DFT results

Calculations on a (110)-oriented TiNb surface [I4/mmm, No. 139] (8.2-Å-thick slab) with HSE yield a density of electronic states g(E) within roughly 0.2 eV on either side of the Fermi level of 0.917 states/eV per atom.

With LDA, we obtain for PbCdSnTe3 [Imm2, No. 44] a density of electronic states g(E) within roughly 0.2 eV on either side of the Fermi level of 0.207 states/eV per atom.

Calculations on a (100)-oriented La2Y2Ge2O surface [I4/mmm, No. 139] (11.3-Å-thick slab) with HISS yield a density of electronic states g(E) within roughly 0.2 eV on either side of the Fermi level of 0.689 states/eV per atom.

Calculations on the (100) surface of SrScAs [I4/mmm] (6.6 Å film) with GGA-PBEsol yield a density of electronic states g(E) within roughly 0.2 eV on either side of the Fermi level of 1.000 states/eV per atom.

Calculations on a sheet of ZrTe2 [R-3m] (2 layers) with MS-PBEl yield a density of electronic states g(E) within roughly 0.2 eV on either side of the Fermi level of 0.259 states/eV per atom.

Calculations on a (110)-oriented GaSn2Sb surface [I-42d, No. 122] (4.5-Å-thick slab) with MS-B86bl yield a density of electronic states g(E) within roughly 0.2 eV on either side of the Fermi level of 0.369 states/eV per atom.

Calculations on a (11-20)-oriented HfAuAl surface [P-6m2, No. 187] (6.6-Å-thick slab) with r²SCAN yield a density of electronic states g(E) within roughly 0.2 eV on either side of the Fermi level of 0.736 states/eV per atom.

Calculations on a (100)-oriented LaRhSb2 surface [P4/nmm, No. 129] (13.1-Å-thick slab) with rev-vdW-DF2 yield a density of electronic states g(E) within roughly 0.2 eV on either side of the Fermi level of 0.650 states/eV per atom.

Calculations on a (10-10)-oriented MgCu3Ga2 surface [P63/mmc, No. 194] (10.8-Å-thick slab) with r2SCAN+rVV10 yield a density of electronic states g(E) within roughly 0.2 eV on either side of the Fermi level of 0.292 states/eV per atom.

With MS-B86bl, we obtain for a (110)-oriented Zr4PtCu surface [P4/mmm, No. 123] (9.3-Å-thick slab) a density of electronic states g(E) within roughly 0.2 eV on either side of the Fermi level of 0.979 states/eV per atom.

Calculations on a (001)-oriented Pd4Ag surface [Immm, No. 71] (20.8-Å-thick slab) with rVV10 yield a density of electronic states g(E) within roughly 0.2 eV on either side of the Fermi level of 1.778 states/eV per atom.

With HSE12s, we obtain for a (001)-oriented Ti3Nb2C2N3 surface [I4/mmm, No. 139] (10.8-Å-thick slab) a density of electronic states g(E) within roughly 0.2 eV on either side of the Fermi level of 0.302 states/eV per atom.

With LDA, we obtain for a nanosheet of TaSnSe4 [C2/m, No. 12] (2-layer) a density of electronic states g(E) within roughly 0.2 eV on either side of the Fermi level of 0.425 states/eV per atom.

Calculations on a (010)-oriented VNiGe surface [Pnma, No. 62] (7.2-Å-thick slab) with GGA-PBEsol yield a density of electronic states g(E) within roughly 0.2 eV on either side of the Fermi level of 0.875 states/eV per atom, a spin polarisation near the Fermi level of 22.76 % and a largest local magnetic moment (spin contribution) of 1.552 μ_B.

Calculations on a (100)-oriented WRh3 surface [Pmmn, No. 59] (4.3-Å-thick slab) with HISS yield a density of electronic states g(E) within roughly 0.2 eV on either side of the Fermi level of 0.702 states/eV per atom.

Calculations on the (110) surface of ZrRhCuIn [F-43m] (4.5 Å film) with WC yield a density of electronic states g(E) within roughly 0.2 eV on either side of the Fermi level of 1.228 states/eV per atom.

Calculations on the (010) surface of Zr2S3 [C2/m] (5.4 Å film) with HSE yield a density of electronic states g(E) within roughly 0.2 eV on either side of the Fermi level of 0.237 states/eV per atom.

With r²SCAN, we obtain for a (100)-oriented CoTi2S4 surface [C2/m, No. 12] (11.0-Å-thick slab) a density of electronic states g(E) within roughly 0.2 eV on either side of the Fermi level of 0.410 states/eV per atom, a spin polarisation near the Fermi level of 42.96 % and a largest local magnetic moment (spin contribution) of 1.598 μ_B.

Calculations on a (10-10)-cut slab of TaCrGe (thickness t ≈ 12 Å (ordered-cell indices), W substitution at the outermost Ta sites) with HISS yield a density of electronic states g(E) within roughly 0.2 eV on either side of the Fermi level of 0.256 states/eV per atom, a spin polarisation near the Fermi level of -6.12 % and a largest local magnetic moment (spin contribution) of 3.145 μ_B.

With HSE, we obtain for a (100)-oriented FeCo3Pd3 surface [Imm2, No. 44] (6.6-Å-thick slab) a density of electronic states g(E) within roughly 0.2 eV on either side of the Fermi level of 0.243 states/eV per atom, a spin polarisation near the Fermi level of -7.69 % and a largest local magnetic moment (spin contribution) of 3.469 μ_B.

With r²SCAN, we obtain for SrLa4Te5 [I4/mmm, No. 139] a density of electronic states g(E) within roughly 0.2 eV on either side of the Fermi level of 0.612 states/eV per atom.

Calculations on a nanosheet of NiSe [P-3m1, No. 164] (1L nanosheet) with rVV10 yield a density of electronic states g(E) within roughly 0.2 eV on either side of the Fermi level of 0.894 states/eV per atom.

Calculations on a (110)-oriented FePd2Au surface [P4/mmm, No. 123] (5.9-Å-thick slab) with HSE12s yield a density of electronic states g(E) within roughly 0.2 eV on either side of the Fermi level of 0.228 states/eV per atom, a spin polarisation near the Fermi level of -3.10 % and a largest local magnetic moment (spin contribution) of 3.620 μ_B.

Calculations on a (110) film of TiTaMnIr (about 9 Å thick) with SCAN+rVV10 yield a density of electronic states g(E) within roughly 0.2 eV on either side of the Fermi level of 0.611 states/eV per atom and a spin polarisation near the Fermi level of -32.54 %.